First-principles data

Within LAK on r2SCAN geometries, an O atom (bonded to 3 In and 1 Zn; 3.98 Å from the defect) at interstitial H (charge -1; as H on metal; nearest metals In at 1.9 Å, In at 2.0 Å, Ga at 2.7 Å, Ga at 2.8 Å and Zn at 3.0 Å) in a-InGaZnO₄ obtained at a quenching rate of 3 K ps⁻¹ (remark: such values missed their lab check; a learned potential made the glass; usually not the lowest form at this charge) is found to have a C_Q(¹⁷O) of -2.49 MHz.